[r²SCAN-L] Cu2 Ge1 Te4 Zn1 (I-42m) (remark: doubtful: it includes the strain energy of another functional's geometry): formation enthalpy = -0.21 eV/atom
[r2SCAN meta-GGA] La3 Ru2 Zn4 (C2/m): Debye temperature (elastic) = 197.1 K